## [Au(NO<sub>3</sub>)<sub>2</sub>(H<sub>2</sub>O)<sub>2</sub>]⁺ in aqueous solution, square planar, singlet, ligand bound by 2 O; ligand, in any protonation state: nitrate
B3LYP-D4/C-PCM with 12 explicit outer waters results
mean bond length from Au to the ligand's O: 2.016 Å
mean bond length from Au to water: 1.997 Å
number of hydrogen bonds donated to the outer waters: 4
number of hydrogen bonds accepted from the outer waters: 2